- HfSiO4 [I41/amd], interstitial As: HSE06 (remark: a lower state may be missing; a further charge may be stable; this method missed its lab check) q_max (stable charge states) 5 e
- rhombohedral perovskite lanthanum aluminate, Ar interstitial defect: HSE06 (remark: the carriers may be the host's own; a lower state may be missing; this method missed its lab check) q_max (stable charge states) 2 e, lower limit of the stable charge states 0.00 e
- GaAlSb2 [P-4m2], C on Ga's site, an ordered alloy: r²SCAN+rVV10 with HSE06 band edges (remark: a further charge may be stable; this method missed its lab check) q_max (stable charge states) 1 e, lower limit of the stable charge states -1 e
- ferroelectric lithium niobate [R3c], B replacing Nb: r²SCAN with HSE06 band edges (remark: the carriers may be the host's own; a charge may not be stable) q_max (stable charge states) 4 e
- antimonselite (antimony selenide), Zr replacing Sb, 4c Wyckoff site, 5 Se neighbors, mean distance 2.84 Å: r²SCAN+rVV10 with HSE06 band edges (remark: this method missed its lab check) q_max (stable charge states) 1 e, lower limit of the stable charge states -1 e
- tetragonal lead titanate [P4mm], K replacing Pb: r²SCAN with HSE06 band edges (remark: this method missed its lab check) q_max (stable charge states) 0.00 e, lower limit of the stable charge states -1 e
- wurtzite beryllium oxide, Pb replacing Be: r²SCAN with HSE06 band edges (remark: a further charge may be stable) q_max (stable charge states) 2 e, lower limit of the stable charge states -4 e
- rock-salt lead selenide [Fm-3m], As replacing Se: DD-RSH-CAM (remark: this method missed its lab check) q_max (stable charge states) 0.00 e, lower limit of the stable charge states -1 e
- Zn4SeS3 [P-43m], interstitial Mg, an ordered alloy: HSE06 (remark: a lower state may be missing; a further charge may be stable; this method missed its lab check) q_max (stable charge states) 2 e
- MgZn7Se8 [F-43m], Pt on Zn's site, an ordered alloy, on the 4b site with 4 Se neighbours at a mean 2.47 Å: r²SCAN with HSE06 band edges q_max (stable charge states) 1 e
- MgZn3Se4 [P-43m], Pt interstitial defect, ordered alloy: HSE06 (remark: a lower state may be missing; this method missed its lab check) q_max (stable charge states) 2 e, lower limit of the stable charge states 0.00 e
- rhombohedral barium titanate, Co interstitial defect: HSE06 (remark: a lower state may be missing; the carriers may be the host's own; a charge may not be stable; a further charge may be stable; this method missed its lab check) q_max (stable charge states) 5 e, lower limit of the stable charge states -1 e